Computed values

r2SCAN predicts that the (01-12) surface of Y3Ag2Al7 (R-3m) has a surface formation energy of 1.30 J/m2.
HSE06 predicts that Li₂CaO₂ (P-3m1, no. 164) has a computed min. direct gap of 6.64 eV.
r2SCAN+rVV10 gives Ta₁₁W₅Bi (P4/nmm, no. 129) a crystal density of 17.02 g/cc, an E_hull (compound itself excluded from the hull) of 27 meV per atom, a cohesive energy of 8.06 eV/atom and an electronic density of states at the Fermi level N(EF) of 0.89 per eV per atom.
r2SCAN gives Mo₄PdAuN₂ (P-3m1, no. 164) an E_form of -0.25 eV/atom.